CaIn2O4 (space group Fd-3m); BEEF-vdW; B0: 116 GPa
SrZnC₂O₆ (space group R3̄); PBEsol; B0: 93 GPa
ZnCdSi₂As₄ (space group I4̄); PBEsol+D3; B0: 80 GPa
TaNb₂CN₂ (space group P3̄m1); MACE-MPA-0 (machine-learned potential); B0: 336 GPa